First-principles data

When a Mo atom (in Cl2Mo; bonded to 2 Cl, and to 3 Ta of the surface) of reacted MoCl5 (split into Cl2Mo (on Ta) and 3 × Cl (on Ta)) on bare θ-TaN(0001), ending in Ta (coverage 1.12 per nm²) is calculated with r2SCAN+rVV10 (remark: the surface is metastable, as it has a lower form; other products may be lower), the shortest bond length Mo-Cl is 2.31 Å, the longest bond length Mo-Cl is 2.39 Å, the shortest bond length Mo-Ta (to the surface) is 2.55 Å, the longest bond length Mo-Ta (to the surface) is 2.98 Å and the height above the adsorbate-free surface's top heavy atom is 2.1 Å.

We ran r2SCAN+rVV10 on a Mo atom (bonded to 5 Cl) of intact adsorbed MoCl5 on unpassivated silicon (100) in the p(2×2) tilted-dimer structure (surface coverage 0.85 nm⁻²) (remark: may be in another magnetic state; at best metastable, as a reacted form is lower) and found that its shortest bond length Mo-Cl is 2.28 Å, its longest bond length Mo-Cl is 2.50 Å and its height above the adsorbate-free surface's top heavy atom is 1.5 Å.